DFT results

formula & case & method & remark & initial-state oxygen 1s core-electron binding energy minus its mean value in the film without defects [eV] & initial-state contribution to the O 1s binding energy shift, referenced to the same atom with no defect present [eV] \\
\hline
low-density non-crystalline InGaZnO$_4$ (mass density 5.53 g/cm³) & O atom (bonded to 1 Ga and 2 Zn; 3.15 Å from the defect) at an O vacancy holding one H (charge +1; as H on metal; the missing O was bonded to 1 In, 1 Ga and 2 Zn; nearest metals Ga at 1.9 Å, Zn at 2.0 Å, In at 2.3 Å, Zn at 2.6 Å and Ga at 3.5 Å) & r2SCAN meta-GGA & not checked against measurements; a learned potential made the glass; without the cell's charged background, about 0.2 eV higher per unit of positive charge; with the core hole its sign may differ & -0.02 & 0.11 \\